Compound; Symmetry; Case; Functional; Remark; Result
AuCu2SbS4; I-42m; -; HSE; -; "computed widest DOS gap near the Fermi level EF 0.832 eV; computed E_LUMO − E_HOMO 0.330 eV"
rhombohedral intermetallic Mg4Cu2Zn (0001) surface; R-3m; film 7.0 angstroms in thickness; GGA-PBEsol; -; surface energy per unit area 0.88 J/m²
monoclinic Zn2MgCdS3Se; Pm; -; LDA; -; electron effective mass 0.16 m_0
orthorhombic barium tin oxide (BaSn2O3); Cmcm; -; HSE; -; V/N 20.9 Å³ per atom
Rb2LiVF6; Fm-3m; Ti substituting for V, 1 in 4; GGA-PBEsol; doubtful: the cell isn't fully relaxed; "D(E) averaged from about 0.4 eV below to about 0.4 eV above EF 0.427 states/eV per atom; DOS spin polarization near EF 92.71 %; cell spin magnetic moment 7 Bohr magnetons; largest atomic spin magnetic moment 1.634 Bohr magnetons"
AgGaOS; P21/c; (001) surface, 11.6 Å film; r²SCAN; -; surface energy per unit area 0.48 J/m²
monoclinic intermetallic LaAg4Zn8; C2/m; neutral C at an interstitial site, 26-site supercell, all Δμ = 0 relative to the elemental phases; HSE; doubtful: it includes the strain energy of another functional's geometry; energy of formation 1.90 eV
orthorhombic cesium gallium hydride (CsGaH4); Pnma; (100) slab, film 9.9 angstroms in thickness; r²SCAN; -; ionization potential (IP) 6.32 eV
orthorhombic magnesium mercury telluride (MgHg2Te3); Cmc21; (100) slab, film 13.7 angstroms in thickness; HSE; -; electron affinity χ 4.00 eV
tetragonal Cs2PbCl2At2; I4/mmm; neutral Cl-on-At antisite defect, 35-site supercell, all Δμ = 0 relative to the elemental phases; rMS-RPBEl; doubtful: it includes the strain energy of another functional's geometry; energy of formation -0.59 eV
cubic perovskite KTaO3; -; Mg-on-K substitution, 1/8 substitution; PET-MAD-S 1.6 (machine-learned potential); doubtful: the cell's symmetry or starting geometry may have kept it from a lower structure; ΔE_sub 1.15 eV
monoclinic SnGeSe4; C2/c; two-dimensional structure, 2-layer stack; HSE06+D3; -; cleavage energy Ecl 0.23 J/m²
Pt2Ag3; I4/mmm; (101) surface, 8.3 Å film; HISS; -; D(E) averaged from about 0.2 eV below to about 0.2 eV above EF 0.262 states/eV per atom
monoclinic W2Se3Te; Pm; two-dimensional structure, 2-layer stack; LDA; -; D(E) averaged from about 0.2 eV below to about 0.2 eV above EF 0.170 states/eV per atom
weberite-type Na2Te2O7; -; -; HSEsol; -; "computed widest DOS gap near the Fermi level EF 2.631 eV; computed E_LUMO − E_HOMO 2.631 eV"
antiferrodistortive SrTiO3; -; Ba-on-Ti substitution, 1/8 substitution; r²SCAN; -; "cell spin magnetic moment 2 Bohr magnetons; largest atomic spin magnetic moment 0.299 Bohr magnetons"